With HSE06-D3(BJ)//r2SCAN+rVV10, we obtain for the reaction GaCl3(g) → GaCl2* + Cl* (dissociative adsorption) at the two atoms of one dimer (bare Si and bare Si) on otherwise Cl-covered Si(001)-2×1 (2.36 nm² cell) (remark: not checked against measurements) an adsorption energy before reaction, E(adsorbed) − E(separated) of -1.22 eV and an energy of the product relative to the separated reactants of -2.57 eV.
Calculations on the etch step (*O)3Si(CH3) + O(g) → (*O)3Si(CH2•) + OH(g) (O• taking H) on hydroxylated α-cristobalite SiO2(101) surface with a single-silanol density of 4.9 OH/nm² (simulation cell with a 1.63 nm² cross-section parallel to the surface) with rev-vdW-DF2//r2SCAN+rVV10 (remark: not checked against measurements) yield an E_ads of the reactant prior to reaction (more negative = stronger binding) of -0.32 eV and a reaction energy ΔE = E(separated products) − E(separated reactants) of -0.10 eV.